{"formula": "hexagonal silicon nitride (0001) grown on rhombohedral cadmium chloride (0001)", "xc": "r2SCAN+rVV10 with HSE06 band edges", "VBO (film − the substrate) [eV]": 2.65, "CBO (film − the substrate) [eV]": 3.58}
{"formula": "hexagonal copper aluminum oxide (10-10) grown on tetragonal Si3Ge(110) [diamond structure (100)]", "xc": "r2SCAN+rVV10 with HSE06 band edges", "VBO (film − the substrate) [eV]": -1.54, "CBO (film − the substrate) [eV]": 1.14}